Calculated properties

Calculations on CsK₂Sc(PO₄)₂ (No. 164) (temperature: 300) with Boltzmann equation in the hybrid HSE06 yield an average fractional linewidth Γ/ω at T = 300 K from the HSE06 phonon BTE of 9.31 %.

With Boltzmann equation in the hybrid HSE06, we obtain for Gd2HgO4 (P-3m1) (temperature: 300) an average fractional linewidth Γ/ω at T = 300 K from the HSE06 phonon BTE of 2.36 % and an off-diagonal share of the lattice thermal conductivity at 300 K in an HSE06 BTE calculation of 2.37 %.

Calculations on HgZnSn₂As₄ (mercury zinc tin arsenide) (No. 82) (temperature: 300) with Boltzmann equation in the hybrid HSE06 yield an average fractional linewidth Γ/ω at T = 300 K from the HSE06 phonon BTE of 1.34 %.

With Boltzmann equation in the hybrid HSE06, we obtain for rutile CoF₂ (temperature: 300) an average fractional linewidth Γ/ω at T = 300 K from the HSE06 phonon BTE of 2.42 % and an off-diagonal share of the lattice thermal conductivity at 300 K in an HSE06 BTE calculation of 3.30 %.

With Boltzmann equation in the hybrid HSE06, we obtain for CsCuAu₂S₂ (cesium copper gold sulfide) (No. 12) an average fractional linewidth Γ/ω at T = 300 K from the HSE06 phonon BTE of 9.00 %.

Calculations on Gd₃CuO₆ (gadolinium copper oxide) (No. 2) (temperature: 300) with Boltzmann equation in the hybrid HSE06 yield an average fractional linewidth Γ/ω at T = 300 K from the HSE06 phonon BTE of 2.70 % and an off-diagonal share of the lattice thermal conductivity at 300 K in an HSE06 BTE calculation of 14.00 %.

Calculations on AgIn3Sb2Te2 (P-4m2) (temperature: 300) with Boltzmann equation in the hybrid HSE06 yield an average fractional linewidth Γ/ω at T = 300 K from the HSE06 phonon BTE of 2.45 % and an off-diagonal share of the lattice thermal conductivity at 300 K in an HSE06 BTE calculation of 2.05 %.

Calculations on matlockite-type PbBrF with Boltzmann equation in the hybrid HSE06 yield an average fractional linewidth Γ/ω at T = 300 K from the HSE06 phonon BTE of 25.63 %.

With Boltzmann equation in the hybrid HSE06, we obtain for LiNiMnO₄ (lithium nickel manganese oxide) (No. 74) (temperature: 300) an average fractional linewidth Γ/ω at T = 300 K from the HSE06 phonon BTE of 0.68 % and an off-diagonal share of the lattice thermal conductivity at 300 K in an HSE06 BTE calculation of 1.62 %.

With Boltzmann equation in the hybrid HSE06, we obtain for CaV₃O₇ (calcium vanadium oxide) (No. 62) (temperature: 300) an average fractional linewidth Γ/ω at T = 300 K from the HSE06 phonon BTE of 1.53 % and an off-diagonal share of the lattice thermal conductivity at 300 K in an HSE06 BTE calculation of 9.28 %.

Calculations on BaLaF5 (P21/c) (temperature: 300) with Boltzmann equation in the hybrid HSE06 yield an average fractional linewidth Γ/ω at T = 300 K from the HSE06 phonon BTE of 8.70 %.

With Boltzmann equation in the hybrid HSE06, we obtain for RuIr₂Te₆ (ruthenium iridium telluride) (No. 12) (temperature: 300) an average fractional linewidth Γ/ω at T = 300 K from the HSE06 phonon BTE of 0.25 % and an off-diagonal share of the lattice thermal conductivity at 300 K in an HSE06 BTE calculation of 0.43 %.

Calculations on ilmenite-type MnSnO3 (R-3) (temperature: 300) with Boltzmann equation in the hybrid HSE06 yield an average fractional linewidth Γ/ω at T = 300 K from the HSE06 phonon BTE of 2.10 % and an off-diagonal share of the lattice thermal conductivity at 300 K in an HSE06 BTE calculation of 4.00 %.

With Boltzmann equation in the hybrid HSE06, we obtain for rutile-type FeF₂ (temperature: 300) an average fractional linewidth Γ/ω at T = 300 K from the HSE06 phonon BTE of 2.71 % and an off-diagonal share of the lattice thermal conductivity at 300 K in an HSE06 BTE calculation of 3.42 %.

With Boltzmann equation in the hybrid HSE06, we obtain for Cu2S (P43212) (temperature: 300) an average fractional linewidth Γ/ω at T = 300 K from the HSE06 phonon BTE of 9.78 %.

With Boltzmann equation in the hybrid HSE06, we obtain for MgTiV(PO4)3 (R3c) (temperature: 300) an average fractional linewidth Γ/ω at T = 300 K from the HSE06 phonon BTE of 2.32 % and an off-diagonal share of the lattice thermal conductivity at 300 K in an HSE06 BTE calculation of 21.52 %.

With Boltzmann equation in the hybrid HSE06, we obtain for La₂ZnO₄ (lanthanum zinc oxide) (No. 138) (temperature: 300, grain: 20) an average fractional linewidth Γ/ω at T = 300 K from the HSE06 phonon BTE of 24.09 %.